Calculated properties

Task: estimate the SevenNet-l3i5 (machine-learned potential) result for In$_2$Ga$_4$PSb$_5$ (Pm, No. 6).
Answer: VRH shear modulus G 18.41 GPa, Hill Young's modulus E$_H$ 47.35 GPa, maximum zone-centre vibrational frequency of the computational cell 308.9 cm-1, VRH Poisson's ratio 0.286, estimated Vickers hardness (empirical correlation) 2.780 GPa and longitudinal wave speed c$_L$ in a polycrystal 3.412 km s⁻¹

Task: estimate the LDA result for the (11-20) surface of TaP (P-6m2) (11.5 Å film).
Answer: work function Φ 4.44 eV

Q: What does LDA give for a (010)-oriented HfZr$_2$CN$_2$ surface (Imm2, No. 44) (slab thickness = 4.6 Å)?
A: The electronic density of states near the Fermi level (within about 0.2 eV) is 0.412 states/eV per atom.

Q: What does MACE-MPA-0 (machine-learned potential) give for MgHfO$_3$ (C2/m, No. 12)?
A: The VRH shear modulus G is 52.16 GPa, the Hill Young's modulus E$_H$ is 137.6 GPa, the maximum zone-centre vibrational frequency of the computational cell is 706.4 cm-1, the VRH Poisson's ratio is 0.319, the longitudinal wave speed c$_L$ in a polycrystal is 5.500 km s⁻¹ and the S-wave velocity of the polycrystalline material is 2.834 km s⁻¹.